Calculated properties

Q: What does r2SCAN+rVV10 give for F-substituted rutile SnO$_2$(110) (initially bare, 3.1 O/nm² replaced, 2 F per O) (1.29 nm² cell) (remark: sensitive to the slab's thickness)?
A: The average Bader charge, before surface modification, on surface Sn atoms that receive 1 added F is 2.55 e, the ⟨q$_{Bader}$⟩ after modification, surface Sn coordinated by 1 added F is 2.64 e, the mean Sn–O back-bond length before modification, for back bonds that stay intact, surface Sn bonded to 1 of the added F is 2.070 angstrom and the mean interatomic distance along intact Sn–O back bonds in the modified surface, for surface Sn binding 1 added F is 2.069 angstrom.

Q: What does HSE06 hybrid DFT give for Li$_{\mathrm{Al}}$ in GaAl$_7$N$_8$ (Cm, no. 8) (an ordered alloy, on the 2a site with 4 N neighbours at a mean 1.90 Å)?
A: The shortest Li–N separation, defect charge -2 is 2.02 angstrom and the Δr(Li) from the lattice site, q = -2 is 0.01 angstrom.

Task: estimate the DD-r2SCAN result for Ni$_{\mathrm{Mg}}$ in rock-salt MgO (in its lowest form at each charge) (remark: the supercell may bias an open shell's anisotropy; not checked against measurements).
Answer: biaxial strain coefficient of the defect formation energy ((001) plane, tensile positive), lowest value over all orientations, charge state -1, Fermi energy at the valence-band edge -112 meV/%, maximum dE_f/dε over defect orientations for biaxial tensile strain in the (001) plane, q = -1, E$_F$ at the VBM -42 meV/%, strain derivative of the defect formation energy for uniaxial stress along [110] (tensile strain positive), charge state -1, E$_F$ at the VBM, minimum over defect orientations -53 meV/% and strain coefficient of the formation energy (tension positive) for uniaxial loading along [110] with free lateral relaxation, most positive over orientations, charge -1, Fermi level at E$_V$ -20 meV/%

Task: estimate the HSE06 hybrid DFT result for Re on Al's site in wurtzite AlN (P63mc) (net spin 0 μB at charge 0 and 1 μB at charge -1, in a metastable form at charge -1) (remark: such values missed their lab check).
Answer: spectral width of the emission at T = 0 K (h⁺ capture, initial q = -1) 0.52 eV

Task: estimate the r2SCAN meta-GGA result for Ba on Si's site in Si2CN4 (Aea2) (remark: the spin is unsure).
Answer: unpaired electron number in the q = 0 state 2, unpaired electron number in the q = -1 state 1, unpaired electron number in the q = -2 state 0.0, μ_Ba in the PAW sphere at defect charge state q = 0 0.00 μ_B and μ_Ba in the PAW sphere at defect charge state q = -1 0.00 μ_B

Q: What does B3LYP-D4/C-PCM give for the cleavage of the Ga–As bond by HF in water for the Ga(OH)$_2$(H$_2$O)-AsH$_2$ cluster model of GaAs (1 further explicit water, etchant at 1 mol/L, a path on which the metal first binds the new group) (remark: this method missed its lab check; the metal has fewer neighbors than in many solids, so may react far more easily than its film; the metal may hold too few waters; ωB97M-V's barriers on metals are below measured ones)?
A: The free energy difference at 25 °C between the two points that fix the ωB97M-V barrier (upper minus lower) is 69.4 kJ/mol.

Q: What does rev-vdW-DF2 give for SiH$_2$I on Si-terminated tetragonal WSi$_2$(112) in the presence of preadsorbed fluorine (14.5 × 10¹⁴ atoms/cm²) (1.24 nm² cell) (remark: this method missed its lab check on clean surfaces; the surface itself rearranges; the layer rearranges into a lower form than its reference; the layer has a lower arrangement that the search missed; may include a further rebuilding of the surface)?
A: The energy of formation from SiH$_4$(g), HI(g) and H$_2$(g) is -0.56 eV.

Task: estimate the r2SCAN ΔSCF on r2SCAN+rVV10 geometries result for a C atom (in C12H13Ru; bonded to H and 2 C, and to Ru of the surface; one of 2 alike) of reacted (benzene)(1,3-cyclohexadiene)ruthenium (split into C12H13Ru (on Al and Ru) and H (on Ru)) on clean RuAl(110) (coverage 1.00 per nm²) (remark: not checked against measurements; other products may be lower).
Answer: core-level C 1s binding-energy shift (relative to C bonded to H, 2 C and Ru in gaseous Ru(C6H6)(chd), a mean over 6 such atoms, after adding the adsorbate-free surface's work function) -1.36 eV, initial-state part of the C 1s shift (relative to C bonded to H, 2 C and Ru in gaseous Ru(C6H6)(chd), a mean over 6 such atoms, after adding the adsorbate-free surface's work function) 1.02 eV and final-state (screening) part of the C 1s shift (relative to C bonded to H, 2 C and Ru in gaseous Ru(C6H6)(chd), a mean over 6 such atoms, after adding the adsorbate-free surface's work function) -2.38 eV

Task: estimate the r2SCAN + Landauer transport result for Mn at the (20$\bar{2}$1)[1$\bar{2}$10] symmetric tilt boundary in hexagonal close-packed Ru (substituting for Ru, 4.18 solute atoms per nm²) (remark: this method missed its lab check on pure metals' clean boundaries; what a magnetic solute adds depends strongly on the functional; may not be converged).
Answer: spin-up RA product 1.37 fΩ m² and specific resistance, ↓ spin channel only 1.30 fΩ m²

Q: What does HSE06 hybrid DFT give for free-standing 2H-MoS$_2$ monolayer with Ca at the Mo site (remark: a lower bound, as the guest's own compounds aren't counted; not checked against measurements)?
A: The formation energy in charge state 0, Mo-rich conditions, with Ca in equilibrium with fcc Ca is 3.78 eV and the formation energy in charge state 0, S-rich conditions, with Ca in equilibrium with fcc Ca is 0.85 eV.

Task: estimate the ωB97M-V/SMD//B3LYP-D4 result for the cleavage of the Si–O bond by HF in water for the SiF$_3$-OSi(OH)$_3$ cluster model of SiO$_2$ (6 further explicit waters, etchant at 1 mol/L, associative path) (remark: this method missed its lab check).
Answer: reactant complex (RC) electronic energy relative to infinitely separated reactants -62.8 kJ/mol, relative electronic energy of TS1 (Si–F formation and H transfer, separated reactants set to zero) -57.2 kJ/mol, electronic energy ΔE of the first intermediate (an adduct) with the separated reactants as zero -105.2 kJ/mol, E$_{elec}$ of the Si–O bond-forming transition state TS2 relative to the sum of the isolated reactant energies -85.7 kJ/mol, E$_{elec}$ rel. to isolated reactants (2nd intermediate, adduct) -104.1 kJ/mol and electronic energy of the hydrogen-transfer transition state (TS3) referenced to the infinitely separated reactants -90.7 kJ/mol

Q: What does harmonic transition-state theory on r2SCAN+rVV10//rev-vdW-DF2 give for Si$_2$H$_6$* → SiH$_3$SiH$_2$* + H* on Br-precovered, Si-terminated TaSi$_2$(10$\bar{1}$2) (7.9 Br/nm²) (1.53 nm² cell) (remark: the same calculation in rev-vdW-DF2 missed its lab check on clean surfaces' barriers; the surface itself rearranges; it may split as it lands; the layer has a lower arrangement that the search missed; the saddle has no imaginary mode on a rigid slab; the layer rearranges into a higher form than its reference, and a lower one may exist; may include a further rebuilding of the surface; DFT didn't follow the whole path)?
A: The decadic logarithm of the forward rate coefficient in s⁻¹ at 200 °C is -0.2, the decadic logarithm of the forward rate coefficient in s⁻¹ at 300 °C is 1.6 and the decadic logarithm of the forward rate coefficient in s⁻¹ at 400 °C is 2.9.

Q: What does rev-vdW-DF2//r2SCAN+rVV10 give for the etch reaction BaF2(s) + HNMe2(g) → BaF(NMe2)(g) + HF(g) of BaF$_2$ in its bulk form (Fm-3m) (remark: only r2SCAN+rVV10 has a lab check's verdict)?
A: The overall reaction energy per removed atom is 5.33 eV.

Task: estimate the HSE06-D3(BJ)//r2SCAN+rVV10 result for the reaction Zn(tfac)* + Cl* → Zn vacancy + ZnCl(tfac)(g) (tfac = trifluoroacetylacetonate) at a top Zn atom (originally bonded to 4 Cl) on δ-ZnCl2(100) (1.82 nm² cell) (remark: not checked against measurements).
Answer: desorption energy of the volatile etch product 2.24 eV

Q: What does LC-ωPBE-D3(BJ)/SMD//B3LYP-D4 give for aqueous PAA/HF oxidation of the edge Si(OH)F-Si bond on an H-terminated Si10 cage representing Si(100) (3 further explicit waters, etchant at 1 mol/L, its parts already together, multistep oxidation) (remark: this method missed its lab check)?
A: The Gibbs free energy barrier at 25 °C (largest rise from the reactants or any preceding minimum) is 76.2 kJ/mol and the log10 of the per-bond transition state theory rate in s⁻¹ at 25 °C with 1 M preformed etchant complex is -0.6.

Task: estimate the GGA-PBEsol result for N on S's site in 2H-WS2 (P63/mmc) (2H polytype, at the measured lattice, charge 0, C3v symmetry).
Answer: ⟨d(N–W)⟩ over 3 W neighbors of the defect N 2.010 angstrom

Q: What does transition-state theory on RPBE//r2SCAN+rVV10 give for the etch step CH3F(g) → CH3 (on 1 O) + F (on 3 La), with the surface's La-O formed (CH3F breaking its C-F bond) on bare hexagonal La$_2$O$_3$(0001) (1.20 nm² cell) (remark: not checked against measurements)?
A: The log10 of the reaction rate per free site in s⁻¹ from the gas phase at 1 Torr and 25 °C is -33.3, the log10 of the reaction rate per free site in s⁻¹ from the gas phase at 1 Torr and 250 °C is -18.0 and the log10 of the reaction rate per free site in s⁻¹ from the gas phase at 1 Torr and 600 °C is -9.6.

Q: What does r2SCAN meta-GGA give for an O atom (bonded to 2 Ga and 1 Zn; 3.60 Å from the defect) at interstitial H (charge +1; as a hydroxyl; nearest metals Ga at 2.3 Å, In at 2.5 Å, In at 2.5 Å, Ga at 2.6 Å and Ga at 2.8 Å) in amorphous In-Ga-Zn oxide (In:Ga:Zn = 1:4:1) (remark: such values missed their lab check; a learned potential made the glass)?
A: The NQCC C_Q for ¹⁷O is 5.47 MHz and the electric-field-gradient (EFG) asymmetry η is 0.41.

Task: estimate the HSE06-D3(BJ)//r2SCAN+rVV10 result for the etch step (*N)Si(OH)3 + H2O(g) + H2O(g) → *NH + H2O(g) + Si(OH)4(g) (H2O breaking the last Si-N back bond, with a second H2O as the proton's relay; once the site has reacted with 2 H2O) on amorphous Si3N4 with 4.3 NH2 and 4.3 NH per nm² (at the Si that starts bonded to O at 1.63, O at 1.64, O at 1.64 and N at 1.71 Å, whose 1.71 Å bond breaks, 1.16 nm² cell) (remark: not checked against measurements; its edge-sharing tetrahedra may be unusually reactive; one patch of a glass that a learned potential made; one site of one small amorphous model; the surface is metastable, as it has a lower form).
Answer: energy of the separated products relative to the separated reactants 0.67 eV, final-state energy relative to the separated reactants (products still adsorbed) -1.08 eV and combined desorption energy of the two volatile products 1.75 eV

Task: estimate the HSE06-D3(BJ)//r2SCAN+rVV10 with a CCSD(T) cluster correction result for the reaction O-Si(SiCl3)Cl2* + OH → O-Si(SiCl3)Cl(OH)* + Cl (ligand's substitution by a radical; following O-H* + Si2Cl6 → O-Si(SiCl3)Cl2* + HCl; the grafted Si is bonded to one O of the surface; SiCl3 = trichlorosilyl) on hydroxylated α-cristobalite SiO$_2$(101) (single silanols, 4.9 OH/nm²) (1.63 nm² cell) (remark: not checked against measurements; a barrierless path may exist).
Answer: activation energy from the adsorbed state 0.11 eV, relative energy of the TS (separated reactants = 0) 0.09 eV, ΔE‡_rev (adsorbed products → TS) 1.03 eV and effective activation barrier E$_{eff}$ (maximum height of any state above any preceding state, desorption included) 0.11 eV

Task: estimate the TASK result for an O vacancy in the near-interface region of amorphous HfO$_2$ on a single WSe$_2$ layer (5.2 Å into the amorphous HfO2 from interface 1, at a site bonded to 4 Hf) (remark: one site in one model; a metastable level in HSE06; the same calculation in HSE06 missed its lab check).
Answer: E(+1/0) − E$_v$, 1L-WSe$_2$ 1.40 eV

Q: What does PW6B95-D3(BJ)//ωB97X-D3(BJ) give for an intermediate of the gas-phase ligand exchange NiH(tmeda)Cl + BH3 → NiH2(tmeda) + BH2Cl (triplet, with both the old and the new bonds; tmeda: tetramethylethylenediamine) (remark: not checked against measurements; a ground state's spin is unsure)?
A: The H − H(separated reactants) at 298 K is -98.8 kJ/mol.

Q: What does rev-vdW-DF2 give for the reaction SiH3N(CH3)2* → N(CH3)2* + SiH3* on Ni/Si-terminated NiSi(111) precovered with 1.9 (EtCp) per nm² (1.54 nm² cell) (remark: this method missed its lab check on clean surfaces' barriers; any barrier to entering the layer is left out)?
A: The energy of the activated complex relative to the reactant in the gas phase is -0.47 eV.

Q: What does ωB97M-V//ωB97X-D3(BJ) give for the gas-phase dissociation SeH(OSiMe3)⁺ → SeH⁺ + OSiMe3 (remark: not checked against measurements)?
A: The ΔE$_{diss}$(0 K) is 4.17 eV.

Task: estimate the binary-encounter-Bethe (BEB) theory on Hartree-Fock orbitals with an ωB97M-V threshold result for gaseous BiMe2 (name: dimethylbismuth) (remark: this method missed its lab check).
Answer: total electron ionization (EI) cross-section maximum 11.4 Å²

Q: What does harmonic transition-state theory on rev-vdW-DF2 give for the reaction Rh(CH2CHCHCH2)(Cp)* → Rh(CH2CHCHCH2)* + (Cp)* on Rh(211) precovered with 1.7 (Cp) per nm² (1.78 nm² cell) (remark: this method missed its lab check on clean surfaces' barriers; the layer rearranges into a higher form than its reference, and a lower one may exist; the search may have missed a lower arrangement of the layer; may be too fast, as any rise to the separated fragments isn't counted)?
A: The decadic logarithm of the forward rate coefficient in s⁻¹ at 200 °C is 11.0, the decadic logarithm of the forward rate coefficient in s⁻¹ at 300 °C is 11.4, the decadic logarithm of the forward rate coefficient in s⁻¹ at 400 °C is 11.7 and the log10 of the reactive sticking coefficient at 300 °C, neglecting site blocking by the layer is 0.0.

Q: What does HSE06 ΔSCF on r2SCAN geometries give for Ag$_{\mathrm{Zn}}$ in zinc-blende ZnS (charge -1, atom: Zn with 4 S at 2.28 to 2.35 Å, 3.8 Å from the defect) (remark: such values missed their lab check, which had only other elements)?
A: The Zn 2p BE shift vs. pristine crystal is -0.48 eV.

Q: What does optB88-vdW//rev-vdW-DF2 give for the reaction Co(CH2CHCH2)(CO)3(g) + 6 H2O(g) → Co(s) + 3 CO2(g) + 3 CO(g) + 17/2 H2(g) (remark: this method missed its lab check, putting depositions too far uphill)?
A: The reaction energy (electronic) is 4.78 eV, the thermodynamic driving force as ΔG of reaction at 200 °C, each gas at 1 bar is -1.03 eV, the thermodynamic driving force as ΔG of reaction at 300 °C, each gas at 1 bar is -1.89 eV and the thermodynamic driving force as ΔG of reaction at 400 °C, each gas at 1 bar is -2.78 eV.

Q: What does PBEsol on HSE06 geometries give for a nearest-neighbor Vac$_{\mathrm{N}}$–Si$_{\mathrm{B}}$ pair in hexagonal BN (at the measured lattice, charge -1, spin 1/2, about C2 symmetry)?
A: The spin population summed over all B atoms is 0.49 electrons, the spin population summed over all N atoms is 0.19 electrons and the spin population summed over all Si atoms is 0.32 electrons.

Task: estimate the HSE06 on r2SCAN geometries result for an O atom (bonded to 4 In; 3.93 Å from the defect) at an O vacancy holding two H (charge 0; as two H on metals; the missing O was bonded to 3 In and 1 Zn; nearest metals In at 2.2 Å, Zn at 2.2 Å, In at 2.3 Å, In at 2.5 Å and Ga at 3.2 Å) in a-InGaZnO (In:Ga:Zn = 4:1:1) (remark: such values missed their lab check; a learned potential made the glass).
Answer: NQCC C_Q for ¹⁷O 2.34 MHz

Task: estimate the HSE06 hybrid DFT result for an interstitial O$_2$ molecule in a-InGaZnO of composition In:Ga:Zn = 2:1:3 (at a site beside a void where it rests at charge 0 as a triplet O2 molecule, with O bonded to Zn at 2.36 Å, Zn at 2.43 Å, and O bonded to Zn at 2.20 Å, Fermi level at the conduction band minimum, against O2 gas) (remark: a learned potential made the glass; not checked against measurements, and a related check on crystals missed; without dispersion; one site in one model; includes a lasting rearrangement of the glass).
Answer: formation energy in charge state -2 0.37 eV

Q: What does PBE0-D3(BJ)//ωB97X-D3(BJ) give for the gas-phase reaction of Pt(CH$_3$)$_2$ with GeH$_4$ giving the oxidative-addition product PtH(GeH$_3$)(CH$_3$)$_2$ (remark: the same calculation in ωB97M-V missed its lab check on transition metals' reaction enthalpies; a species has a lower, rearranged form; the bond is only partly broken in the product)?
A: The ΔH of reaction at 298 K is -83.0 kJ/mol.